{"compound": "the gas-phase reaction Ca(OEt)2 → Ca(OH)(OEt) + C2H4", "method": "ωB97M(2)//PBE0-D3(BJ)", "remark": "not checked against measurements", "ΔH_rxn at 298 K [kJ mol⁻¹]": 56.6}
{"compound": "interstitial H in amorphous Ga-Zn oxide (Ga:Zn = 1:1)", "system": "162-atom sample no. 2", "method": "HISS", "remark": "a learned potential made the glass; not checked against measurements; corrected for the glass's own relaxation", "charge transition level ε(+1/-1) below the CBM using the lowest-energy site of each charge state (-1 state restricted to the hydride) [eV]": 0.34, "(+1/-1) charge transition level below the conduction band minimum, between the most stable site of each charge state [eV]": 0.34}
{"compound": "a free-standing (111) film of 5 cation layers cut from polar orthorhombic (Pca21) ZrO2", "system": "polar axis c, with 1 × (OH⁻ added on the positive face and H⁺ added on the negative face) per 46 Å² cell", "method": "r2SCAN on r2SCAN+rVV10 geometries", "remark": "not checked against measurements", "surface formation energy (mean of both faces, relative to the crystal and free H2O at 0 K) [J/m²]": 1.0, "energy measured from the monoclinic (P21/c) bulk and a reservoir of free H2O at 0 K [meV per cation]": 325.3, "energy of the parent bulk crystal relative to the bulk monoclinic (P21/c) phase [meV per cation]": 50.0, "reaction energy relative to the bare film per pair of charges added to the surfaces, with uptake of H2O (negative if favorable) [eV]": -2.197}
{"compound": "non-crystalline SiO2 with 4.1 surface OH groups per square nanometer", "system": "reaction O-H* + Ru(C6H6)(chd) → O-Ru(C6H6)(chd·H)* (Ru(C6H6)(chd) = (benzene)(1,3-cyclohexadiene)ruthenium) at a full inhibitor layer of bis(dimethylamino)dimethylsilane (bound by SiMe2(NMe2)2 + H* → SiC4H12N* + C2H7N; 2.1 per nm²), supercell area of 1.45 nm²", "method": "r2SCAN+rVV10", "remark": "not checked against measurements; one patch of a glass that a learned potential made; the slab has a lower form", "transition-state energy relative to the separated reactants [eV]": 1.52, "activation barrier relative to the adsorbed state [eV]": 2.29, "TS energy on the inhibited surface relative to that on the uninhibited surface, each at its best site [eV]": 1.85, "reaction energy from the separated reactants to the adsorbed products [eV]": 0.64}
{"compound": "asymmetric 51.7° grain boundary (6 -8 5)/(2 0 -1) (Σ25) in CsCl-type RuAl", "method": "LAK + Landauer transport", "remark": "the same calculation in r2SCAN missed its lab check on pure metals' clean boundaries; a form of nearly equal energy has another resistance", "areal resistance [fΩ m²]": 1.51, "mean electron reflection probability for incidence from the (6 -8 5) grain [%]": 67.8, "mean electron reflection probability for incidence from the (2 0 -1) grain [%]": 66.7, "Landauer–Büttiker conductance per unit area [×10¹⁵ S/m²]": 0.4443}
{"compound": "isolated neutral Ar–Cu diatomic system", "system": "lowest-energy electronic solution found, head-on encounter, energy as ECM", "method": "scalar-relativistic CCSD(T)", "remark": "not checked against measurements", "minimum approach distance at an energy of 1000 eV [angstrom]": 0.501, "minimum approach distance at an energy of 3000 eV [angstrom]": 0.3332}
{"compound": "gaseous Mo(N2)", "system": "name: (dinitrogen)molybdenum", "method": "binary-encounter-Bethe (BEB) theory on Hartree-Fock orbitals with an ωB97M-V threshold", "remark": "not checked against measurements; Hartree-Fock's electronic state may differ from DFT's", "total ionisation cross section σ_ion for 8 eV electrons [Å²]": 0.379, "total ionisation cross section σ_ion for 10 eV electrons [Å²]": 1.16, "total ionisation cross section σ_ion for 12 eV electrons [Å²]": 2.22, "total ionisation cross section σ_ion for 15 eV electrons [Å²]": 3.48, "total ionisation cross section σ_ion for 20 eV electrons [Å²]": 5.13, "total ionisation cross section σ_ion for 30 eV electrons [Å²]": 7.29}
{"compound": "amorphous In-Ga-Zn oxide (In:Ga:Zn = 4:1:1)", "system": "In atom (bonded to 5 O; 2.92 Å from the defect) at an O vacancy holding two H (charge +2; as one H on metal and a hydroxyl; the missing O was bonded to 3 In and 1 Ga; nearest metals In at 2.2 Å, In at 2.2 Å, In at 2.3 Å, Ga at 2.4 Å and In at 3.1 Å)", "method": "DFT (r2SCAN)", "remark": "such values missed their lab check, which had only other elements; a learned potential made the glass", "¹¹⁵In quadrupolar coupling constant C_Q [MHz]": -141, "asymmetry parameter η of the electric field gradient tensor": 0.74}